At the DFT (PBEsol) level, Si-doped, O-deficient polar orthorhombic Pca2_1 ZrO$_2$ with Si on 3.12% of cation sites and uncompensated vacancies on 1.56% of O sites (stress-free, one quasi-random Zr31SiO63 cell, single domain, axis 1 the long one and 3 along the polarization as counted from fluorite) (remark: not checked against measurements) shows a piezoelectric coefficient d$_{33}$ of -3.5 pm/V, a piezoelectric coefficient d$_{31}$ of -1.9 pm/V, a piezoelectric coefficient d$_{32}$ of -2.2 pm/V, a piezoelectric coefficient d$_{15}$ of -3.3 pm/V, a piezoelectric coefficient d$_{24}$ of 12.3 pm/V and a d$_{33}$,f of a substrate-clamped film along the c axis of -4.89 pm/V.
According to r²SCAN+rVV10, w-Al$_{0.67}$Sc$_{0.33}$N:Gd with Gd at 12.5% of cation sites (stress-free, one quasi-random Al26Sc16Gd6N48 cell, single domain) (remark: this method missed its lab check) has a piezoelectric coefficient d$_{33}$ of 28.0 pm/V, a piezoelectric coefficient d$_{31}$ of -10.8 pm/V, a piezoelectric coefficient d$_{15}$ of -2.9 pm/V and a d$_{33}$,f of a substrate-clamped film along the c axis of 13.64 pm/V.